Simulation summary

We ran r2SCAN+D3(BJ)-ATM on a neutral O vacancy defect (next to 1 Cu and 1 Sn) in monoclinic Cu2Cd3Sn3O8 (No. 5) (32-atom cell, from the pure elements) (remark: doubtful: it includes the strain energy of another functional's geometry) and found that its defect formation energy is 3.39 eV.
We ran PET-OMAD-S (machine-learned potential) on a neutral Si-on-Ge antisite (3-fold site) in SnSi4C3Ge2 (P3m1) (30-atom cell, from the pure elements) and found that its defect formation energy is -0.20 eV.
We ran DFT-PBEsol on a neutral Al vacancy in CuAlTi2O6 (R3) (40-atom cell, from the pure elements) and found that its defect formation energy is 6.35 eV.
We ran DFT-PBEsol on a neutral Pt vacancy (next to 6 Te) in mitrofanovite Pt3Te4 (R-3m) (28-atom cell, Te-rich) (remark: doubtful: it includes the strain energy of another functional's geometry) and found that its defect formation energy is 1.93 eV.
We ran DFT-PBEsol on a neutral O vacancy defect (site 2 of 2) in trigonal Cu2InScO4 (No. 164) (32-atom cell, from the pure elements) and found that its defect formation energy is 3.96 eV.
We ran DFT-PBEsol on a neutral N vacancy (site 2 of 3) in ZrTi7N4 (Amm2) (24-atom cell, from the pure elements) (remark: doubtful: it includes the strain energy of another functional's geometry) and found that its defect formation energy is 5.16 eV.
We ran MACE-MPA-0 (machine-learned potential) on a neutral Si vacancy (site 4 of 5) in Si5C (C2/m) (24-atom cell, C-rich) and found that its defect formation energy is 1.78 eV.
When the neutral vacancy in fcc Mg (27-atom cell, from the pure elements) is calculated with PET-OMat-S (machine-learned potential), the defect formation energy is 0.77 eV. In experiments on Mg (P63/mmc), the vacancy formation energy is 85.8 kJ/mol, or 0.889 eV.
When a neutral P vacancy defect (site 2 of 4) in triclinic GaAl2P2As (No. 1) (24-atom cell, from the pure elements) is calculated with DFT (LDA) (remark: doubtful: it includes the strain energy of another functional's geometry), the defect formation energy is 3.96 eV.
When a neutral Mo vacancy defect in tetragonal MoGeSi (No. 107) (27-atom cell, from the pure elements) is calculated with MACE-MPA-0 (machine-learned potential), the defect formation energy is 2.44 eV.
When neutral interstitial F in c-Si (32-atom cell, from the pure elements) is calculated with DFT-PBEsol, the defect formation energy is -1.56 eV.
We ran PET-MAD-S 1.6 (machine-learned potential) on a neutral native Si interstitial in cubic Si4C3Ge (No. 215) (64-atom cell, from the pure elements) and found that its defect formation energy is 3.54 eV.
When a neutral N vacancy defect (next to 6 W) in hexagonal TaW2Mo2N5 (No. 187) (40-atom cell, from the pure elements) is calculated with DFT (r2SCAN), the defect formation energy is -0.09 eV.
When neutral interstitial H in tetragonal SnSSe (No. 109) (24-atom cell, from the pure elements) is calculated with DFT (LDA), the defect formation energy is -0.03 eV.
We ran DFT-PBEsol on a neutral Si vacancy defect (next to 2 Si and 6 Zr) in orthorhombic ZrSi2 (No. 63) (30-atom cell, Si-rich) and found that its defect formation energy is 1.44 eV.
When a neutral Mo vacancy defect in a sheet of MoS2 (under +1.5% of biaxial strain in its plane, 36-atom cell, S-rich) is calculated with PET-OMat-S (machine-learned potential), the defect formation energy is 3.72 eV.
We ran PET-OMat-S (machine-learned potential) on a neutral Al vacancy defect in orthorhombic In2AlP2Sb (No. 44) (30-atom cell, from the pure elements) and found that its defect formation energy is 2.44 eV.
When a neutral Cd vacancy in wurtzite CdS (P63mc) (36-atom cell, Cd-rich) is calculated with SevenNet-0 (machine-learned potential), the defect formation energy is 3.43 eV.
When a neutral vanadium vacancy defect in rutile VO2 (24-atom cell, O-rich) is calculated with DFT-PBEsol, the defect formation energy is -2.59 eV.
We ran AM05 on a neutral Ni-on-Mo antisite (next to 8 Al and 2 Cu) in Mo2CuNiAl8 (P4/mmm) (24-atom cell, from the pure elements) (remark: doubtful: it includes the strain energy of another functional's geometry) and found that its defect formation energy is 0.65 eV.
We ran DFT-PBE on a neutral Si-on-C antisite in CSi3 (P-4m2) (32-atom cell, C-rich) and found that its defect formation energy is -0.92 eV.
We ran DFT (r2SCAN) on a neutral In vacancy defect (next to 4 As) in trigonal In2Ga4As5Sb (No. 156) (36-atom cell, from the pure elements) (remark: doubtful) and found that its defect formation energy is 2.80 eV.
When a neutral Zn vacancy (site 4 of 6) in Zn3SeTe2 (P3m1) (36-atom cell, from the pure elements) is calculated with DFT-PBEsol, the defect formation energy is 1.91 eV.
When a neutral native Ga interstitial in monoclinic ordered In0.5Ga0.5As (No. 6) (32-atom cell, from the pure elements) is calculated with MACE-MPA-0 (machine-learned potential), the defect formation energy is 1.43 eV.
We ran r2SCAN+D3(BJ) on neutral interstitial F in α-BeBr2 (30-atom cell, Be-rich) and found that its defect formation energy is -1.09 eV.
When a neutral In vacancy defect (site 2 of 3) in trigonal ScIn3Al2N6 (No. 156) (36-atom cell, from the pure elements) is calculated with MACE-MPA-0+D3(BJ) (machine-learned potential), the defect formation energy is 5.73 eV.
We ran DFT (r2SCAN) on neutral interstitial H in tetragonal SrAu2Se4 (No. 88) (28-atom cell, from the pure elements) (remark: doubtful: it includes the strain energy of another functional's geometry) and found that its defect formation energy is 0.91 eV.
When a neutral S antisite on the W site in a sheet of WS2 (36-atom cell, S-rich) is calculated with DFT (r2SCAN) (remark: doubtful: it includes the strain energy of another functional's geometry), the defect formation energy is 3.93 eV.
We ran rSCAN on a neutral Zn vacancy defect (site 2 of 3) in rhombohedral BeZn3S4 (No. 160) (32-atom cell, from the pure elements) (remark: doubtful: it includes the strain energy of another functional's geometry) and found that its defect formation energy is 4.45 eV.
We ran SevenNet-0+D3(BJ) (machine-learned potential) on a neutral H vacancy in LiF2H (R-3m) (under -2% of biaxial strain in the (0001) plane (on the ordered crystal's own axes), 32-atom cell, from the pure elements) and found that its defect formation energy is 2.57 eV.
We ran DFT-PBEsol on a neutral Te vacancy (next to 1 Cd and 3 Hg) in Cd3HgSe2Te2 (P3m1) (32-atom cell, from the pure elements) and found that its defect formation energy is 1.84 eV.
We ran DFT (r2SCAN) on a neutral F interstitial in PbHCl (P63/mmc) (24-atom cell, from the pure elements) (remark: doubtful: it includes the strain energy of another functional's geometry) and found that its defect formation energy is -2.15 eV.